First-principles data

Task: estimate the DFT-r2SCAN result for Nb2Co2AlBi (I-42d, No. 122) (T = 600 K).
Answer: frequency below which heat is carried (50%) 64 cm-1 and frequency below which heat is carried (90%) 140 cm-1

Q: What does r2SCAN+U give for CaV4O9 (P4/n, No. 85) (T = 300 K)?
A: The frequency below which heat is carried (50%) is 66 cm-1 and the frequency below which heat is carried (90%) is 251 cm-1.

Task: estimate the DFT-r2SCAN result for Nb3Si2 (P4/mbm, No. 127) (T = 300 K).
Answer: frequency below which heat is carried (50%) 102 cm-1 and frequency below which heat is carried (90%) 165 cm-1

Task: estimate the DFT-r2SCAN result for Ta2O5 (tantalum pentoxide) (C2/m, No. 12) (T = 600 K).
Answer: frequency below which heat is carried (50%) 95 cm-1 and frequency below which heat is carried (90%) 381 cm-1

Q: What does DFT-r2SCAN give for Ge3N4 (germanium nitride) (P31c, No. 159) (T = 300 K)?
A: The frequency below which heat is carried (50%) is 74 cm-1 and the frequency below which heat is carried (90%) is 188 cm-1.

Task: estimate the r2SCAN+U result for Mg2NiTa2O8 (C2/c, No. 15) (T = 300 K).
Answer: frequency below which heat is carried (50%) 58 cm-1 and frequency below which heat is carried (90%) 248 cm-1

Task: estimate the r2SCAN+rVV10 result for K2PtCl4 (potassium tetrachloroplatinate) (P4/mmm, No. 123) (T = 300 K).
Answer: frequency below which heat is carried (50%) 33 cm-1 and frequency below which heat is carried (90%) 112 cm-1

Q: What does r2SCAN+U give for BaFe2O4 (barium monoferrite) (Cmc21, No. 36) (T = 300 K)?
A: The frequency below which heat is carried (50%) is 41 cm-1 and the frequency below which heat is carried (90%) is 134 cm-1.

Q: What does r2SCAN+rVV10 give for K4HgSb2 (R-3m, No. 166) (T = 300 K)?
A: The frequency below which heat is carried (50%) is 23 cm-1 and the frequency below which heat is carried (90%) is 53 cm-1.

Task: estimate the r2SCAN+U result for Ca2Mo3O8 (P-1) (at 300 K).
Answer: frequency below which heat is carried (50%) 68 cm-1 and frequency below which heat is carried (90%) 180 cm-1

Task: estimate the DFT-r2SCAN result for NaLuS2 (R-3m) (at 300 K).
Answer: frequency below which heat is carried (50%) 67 cm-1 and frequency below which heat is carried (90%) 140 cm-1

Task: estimate the DFT-r2SCAN result for Er3Au3Sb4 (I-43d, No. 220) (T = 300 K).
Answer: frequency below which heat is carried (50%) 25 cm-1 and frequency below which heat is carried (90%) 70 cm-1

Task: estimate the DFT-r2SCAN result for marcasite-type osmium ditelluride (T = 600 K).
Answer: frequency below which heat is carried (50%) 83 cm-1 and frequency below which heat is carried (90%) 142 cm-1

Task: estimate the r2SCAN+rVV10 result for Nb2Te3 (C2/m, No. 12) (T = 600 K).
Answer: frequency below which heat is carried (50%) 39 cm-1 and frequency below which heat is carried (90%) 100 cm-1

Q: What does DFT-r2SCAN give for Ca2MnWN4 (Pmn21, No. 31) (T = 300 K)?
A: The frequency below which heat is carried (50%) is 55 cm-1 and the frequency below which heat is carried (90%) is 144 cm-1.

Q: What does DFT-r2SCAN give for LuCuO2 (P63/mmc, No. 194) (T = 600 K)?
A: The frequency below which heat is carried (50%) is 47 cm-1 and the frequency below which heat is carried (90%) is 131 cm-1.

Q: What does DFT-r2SCAN give for ordered TiGe0.25Si1.75 (I212121, No. 24) (T = 300 K)?
A: The frequency below which heat is carried (50%) is 83 cm-1 and the frequency below which heat is carried (90%) is 219 cm-1.

Q: What does DFT-r2SCAN give for Gd6WO12 (R-3, No. 148) (T = 600 K)?
A: The frequency below which heat is carried (50%) is 49 cm-1 and the frequency below which heat is carried (90%) is 168 cm-1.

Q: What does r2SCAN+U give for Li2MnSiO4 (Pc) (at 300 K)?
A: The frequency below which heat is carried (50%) is 69 cm-1 and the frequency below which heat is carried (90%) is 126 cm-1.

Task: estimate the DFT-r2SCAN result for SrAl2Ge2O8 (P-3, No. 147) (T = 600 K).
Answer: frequency below which heat is carried (50%) 63 cm-1 and frequency below which heat is carried (90%) 281 cm-1

Q: What does DFT-r2SCAN give for Al2CTe (I-42d, No. 122) (T = 300 K)?
A: The frequency below which heat is carried (50%) is 61 cm-1 and the frequency below which heat is carried (90%) is 202 cm-1.

Q: What does DFT-r2SCAN give for brookite TiO2 (Pbca) (at 300 K)?
A: The frequency below which heat is carried (50%) is 94 cm-1 and the frequency below which heat is carried (90%) is 267 cm-1.

Q: What does DFT-r2SCAN give for Ba2Pd(AsO4)2 (C2/m, No. 12) (T = 600 K)?
A: The frequency below which heat is carried (50%) is 42 cm-1 and the frequency below which heat is carried (90%) is 267 cm-1.

Task: estimate the DFT-r2SCAN result for LaPdSbO6 (P312) (at 600 K).
Answer: frequency below which heat is carried (50%) 71 cm-1 and frequency below which heat is carried (90%) 216 cm-1

Task: estimate the DFT-r2SCAN result for olivine-type magnesium thioaluminate (T = 600 K).
Answer: frequency below which heat is carried (50%) 73 cm-1 and frequency below which heat is carried (90%) 203 cm-1

Task: estimate the DFT-r2SCAN result for SrAlRuO6 (P312, No. 149) (T = 300 K).
Answer: frequency below which heat is carried (50%) 57 cm-1 and frequency below which heat is carried (90%) 182 cm-1

Task: estimate the r2SCAN+rVV10 result for Ca3Te2S (P-3m1, No. 164) (T = 300 K).
Answer: frequency below which heat is carried (50%) 52 cm-1 and frequency below which heat is carried (90%) 144 cm-1

Task: estimate the DFT-r2SCAN result for Sr3Al2WO9 (P-3m1, No. 164) (T = 600 K).
Answer: frequency below which heat is carried (50%) 93 cm-1 and frequency below which heat is carried (90%) 371 cm-1

Q: What does DFT-r2SCAN give for AlSbO4 (aluminum antimonate) (Cmmm, No. 65) (T = 300 K)?
A: The frequency below which heat is carried (50%) is 125 cm-1 and the frequency below which heat is carried (90%) is 313 cm-1.

Q: What does DFT-r2SCAN give for Ba2ZnS2F2 (P-4m2, No. 115) (T = 300 K)?
A: The frequency below which heat is carried (50%) is 49 cm-1 and the frequency below which heat is carried (90%) is 135 cm-1.

Q: What does DFT-r2SCAN give for Lu2Si2O7 (lutetium pyrosilicate) (P21/c, No. 14) (T = 600 K)?
A: The frequency below which heat is carried (50%) is 52 cm-1 and the frequency below which heat is carried (90%) is 199 cm-1.

Task: estimate the r2SCAN+U result for NiAs2O4 (P42/mbc, No. 135) (T = 600 K).
Answer: frequency below which heat is carried (50%) 50 cm-1 and frequency below which heat is carried (90%) 235 cm-1